Calculated properties

Calculations on the reaction Ru(Me-amd)2(CO)2* → Ru(Me-amd)(CO)2* + Me-amd* on Ru(10-15) precovered with 5.9 NH per nm² (1.69 nm² cell, Me-amd: N,N'-dimethylacetamidinate) with harmonic transition-state theory on rev-vdW-DF2 (remark: this method missed its lab check on clean surfaces' barriers; the layer rearranges into a higher form than its reference, and a lower one may exist; the search may have missed a lower arrangement of the layer; may be too fast, as any rise to the separated fragments isn't counted) yield a log10 kf(200 °C) in s⁻¹ of 9.1, a log10 kf(300 °C) in s⁻¹ of 9.8, a log10 kf(400 °C) in s⁻¹ of 10.2 and a decadic logarithm of the reactive sticking coefficient at 300 °C in the absence of blocking by the layer of 0.0.

With harmonic transition-state theory on rev-vdW-DF2, we obtain for the reaction Rh(acac)(CO)2* → Rh(acac)(CO)* + CO* on Rh(111) precovered with 3.8 CO per nm² (1.57 nm² cell, acac: acetylacetonate) (remark: this method missed its lab check on clean surfaces' barriers; may be too fast, as any rise to the separated fragments isn't counted) a log10 kf(200 °C) in s⁻¹ of 9.4, a log10 kf(300 °C) in s⁻¹ of 10.0, a log10 kf(400 °C) in s⁻¹ of 10.4 and a decadic logarithm of the reactive sticking coefficient at 300 °C in the absence of blocking by the layer of 0.0.

Calculations on Al(CH₃)₃I* + MoO₂I* → Al(CH₃)₂I* + MoO₂(CH₃)I* on Mo(111) with harmonic transition-state theory on RPBE//rev-vdW-DF2 (remark: a pose with a barely broken bond is lower; the path may rise further; only an estimate, as no saddle converged) yield a log10 of the forward rate constant in s⁻¹ at 200 °C, per site at unit coverages of -0.4, a log10 of the forward rate constant in s⁻¹ at 300 °C, per site at unit coverages of 1.9 and a log10 of the forward rate constant in s⁻¹ at 400 °C, per site at unit coverages of 3.5.

With harmonic transition-state theory on rev-vdW-DF2, we obtain for the reaction Ir(C2H4)2(acac)* → Ir(C2H4)(acac)* + C2H4* on Ir(211) precovered with 7.7 CO per nm² (1.82 nm² cell, acac: acetylacetonate) (remark: this method missed its lab check on clean surfaces' barriers; DFT didn't follow the whole path; may be too fast, as any rise to the separated fragments isn't counted) a log10 kf(200 °C) in s⁻¹ of 0.4, a log10 kf(300 °C) in s⁻¹ of 2.7, a log10 kf(400 °C) in s⁻¹ of 4.2 and a decadic logarithm of the reactive sticking coefficient at 300 °C in the absence of blocking by the layer of -10.0.

With harmonic transition-state theory on RPBE//rev-vdW-DF2, we obtain for the reaction Mo((CH3)3CN)2* → Mo(CH3C(CH2)(CH3)N)((CH3)3CN)* + H* on Si-terminated Mo5Si3(110) a log10 kf(200 °C) in s⁻¹ of 0.5, a log10 kf(300 °C) in s⁻¹ of 2.6, a log10 kf(400 °C) in s⁻¹ of 4.2 and a log10(k_rev/s⁻¹) at 300 °C, per site at unit coverages of -3.1.

With harmonic transition-state theory on r2SCAN+rVV10//rev-vdW-DF2, we obtain for the reaction Ni(iPr-amd)2* → Ni(CH3CH(CH3)NC(CH2)NCH(CH3)CH3)(iPr-amd)* + H* on Ni/Si-terminated NiSi(111) precovered with 2.6 H per nm² (1.54 nm² cell, iPr-amd: N,N'-diisopropylacetamidinate) (remark: the same calculation in rev-vdW-DF2 missed its lab check on clean surfaces' barriers; the layer rearranges into a higher form than its reference, and a lower one may exist; the barrier may be far too high, as the path may not begin at the reactant's lowest pose; may be too fast, as any rise to the separated fragments isn't counted) a log10 kf(200 °C) in s⁻¹ of -4.3, a log10 kf(300 °C) in s⁻¹ of -1.3 and a log10 kf(400 °C) in s⁻¹ of 0.8.

With harmonic transition-state theory on RPBE//rev-vdW-DF2, we obtain for the reaction AlCpCl* → AlCl* + (Cp)* on Al/Rh-terminated RhAl(110) (remark: an adsorbate's ring lies on the surface, and has nearly left its metal) a log10 kf(200 °C) in s⁻¹ of 11.3, a log10 kf(300 °C) in s⁻¹ of 11.7 and a log10 kf(400 °C) in s⁻¹ of 12.0.

With harmonic transition-state theory on r2SCAN+rVV10//rev-vdW-DF2, we obtain for Si₃H₈* + Cl* → SiH₃SiH₂SiH₂* + HCl* on TaSi₂(101̄2) (Si termination, precovered with 7.9 Cl per nm²) (A = 1.53 nm²) (remark: the same calculation in rev-vdW-DF2 missed its lab check on clean surfaces' barriers; the surface itself rearranges; the layer rearranges into a lower form than its reference; an adsorbed state may be short-lived; it may split as it lands; the layer has a lower arrangement that the search missed; the barrier may be too high, as the path starts above the reactants' lowest state; the layer rearranges into a higher form than its reference, and a lower one may exist; may include a further rebuilding of the surface; may be too fast, as any rise to the separated fragments isn't counted) a log10 of the forward rate constant in s⁻¹ at 200 °C, per site at unit coverages of -13.3, a log10 of the forward rate constant in s⁻¹ at 300 °C, per site at unit coverages of -8.9 and a log10 of the forward rate constant in s⁻¹ at 400 °C, per site at unit coverages of -5.9.

Calculations on the reaction SiCl4* → SiCl3* + Cl* on Si-terminated IrSi(011) (axes b < a < c) precovered with 2.5 CH2CHCH2 per nm² (A = 1.57 nm²) with harmonic transition-state theory on RPBE//rev-vdW-DF2 (remark: the barrier may be too high, as the path starts above the reactants' lowest state; may be too fast, as any rise to the separated fragments isn't counted; the reactant is unbound in this method, so this means little) yield a log10 kf(200 °C) in s⁻¹ of -6.4, a log10 kf(300 °C) in s⁻¹ of -3.1 and a log10 kf(400 °C) in s⁻¹ of -0.8.

Calculations on MoI₄* + SiCl₃* → MoI₃* + SiCl₃I* on the Mo/Si-terminated tetragonal MoSi₂(110) surface with harmonic transition-state theory on RPBE//rev-vdW-DF2 yield a log10 of the forward rate constant in s⁻¹ at 200 °C, per site at unit coverages of 2.3, a log10 of the forward rate constant in s⁻¹ at 300 °C, per site at unit coverages of 4.1, a log10 of the forward rate constant in s⁻¹ at 400 °C, per site at unit coverages of 5.4 and a log10(k_rev/s⁻¹) at 300 °C, per site at unit coverages of 9.3.

Calculations on the NH₂NH* fragmentation step giving NH₂* + NH* on an Pt(111) slab with harmonic transition-state theory on RPBE//rev-vdW-DF2 yield a log10 kf(200 °C) in s⁻¹ of 5.8, a log10 kf(300 °C) in s⁻¹ of 7.3, a log10 kf(400 °C) in s⁻¹ of 8.4 and a log10(k_rev/s⁻¹) at 300 °C, per site at unit coverages of 0.4.

Calculations on the reaction SiBr2I* → SiBrI* + Br* on Si-terminated ZrSi2(021) (axes c < a < b) with harmonic transition-state theory on r2SCAN+rVV10//rev-vdW-DF2 (remark: the same calculation in rev-vdW-DF2 missed its lab check on barriers; the saddle is mainly another motion than the bond's breaking) yield a log10 kf(200 °C) in s⁻¹ of 8.3, a log10 kf(300 °C) in s⁻¹ of 8.9, a log10 kf(400 °C) in s⁻¹ of 9.4 and a log10(k_rev/s⁻¹) at 300 °C, per site at unit coverages of 1.0.

Calculations on the reaction Al(C2H5)3* → Al(C2H5)2* + C2H5* on Al/Cu-terminated η2-CuAl(001) (axes b < c < a) with harmonic transition-state theory on r2SCAN+rVV10//rev-vdW-DF2 (remark: the same calculation in rev-vdW-DF2 missed its lab check on barriers; the saddle has no imaginary mode on a rigid slab) yield a log10 kf(200 °C) in s⁻¹ of 11.6, a log10 kf(300 °C) in s⁻¹ of 11.7, a log10 kf(400 °C) in s⁻¹ of 11.8, a log10(k_rev/s⁻¹) at 300 °C, per site at unit coverages of 9.0 and a log₁₀ of the surface reaction probability per collision from the gas phase at 300 °C of 0.0.

With harmonic transition-state theory on optB88-vdW//rev-vdW-DF2, we obtain for Al(CH₃)₂Cl* → Al(CH₃)Cl* + CH₃* over CoAl(110) terminated by Al and Co, CO precoverage 6.6 nm⁻² (A = 0.91 nm²) (remark: the same calculation in rev-vdW-DF2 missed its lab check on clean surfaces' barriers; the saddle has no imaginary mode on a rigid slab; the layer rearranges into a higher form than its reference, and a lower one may exist; may be too fast, as any rise to the separated fragments isn't counted) a log10 kf(200 °C) in s⁻¹ of 6.9, a log10 kf(300 °C) in s⁻¹ of 7.7, a log10 kf(400 °C) in s⁻¹ of 8.2 and a decadic logarithm of the reactive sticking coefficient at 300 °C in the absence of blocking by the layer of -0.9.

Calculations on the reaction PF2* → PF* + F* on Al-terminated NiAl(100) with harmonic transition-state theory on rev-vdW-DF2 (remark: this method missed its lab check on barriers; an adsorbate has partly split; further bonds break past the saddle) yield a log10 kf(200 °C) in s⁻¹ of 12.7, a log10 kf(300 °C) in s⁻¹ of 12.8 and a log10 kf(400 °C) in s⁻¹ of 12.8.

Calculations on the reaction Co(acac)3* → Co(acac)2* + acac* on Si-terminated CoSi2(111) precovered with 5.4 Cl per nm² (1.49 nm² cell, acac: acetylacetonate) with harmonic transition-state theory on RPBE//rev-vdW-DF2 (remark: the barrier may be far too high, as the path may not begin at the reactant's lowest pose; a lower path may have been missed; DFT didn't follow the whole path; may be too fast, as any rise to the separated fragments isn't counted; the reactant is unbound in this method, so this means little) yield a log10 kf(200 °C) in s⁻¹ of 10.8, a log10 kf(300 °C) in s⁻¹ of 11.4 and a log10 kf(400 °C) in s⁻¹ of 11.8.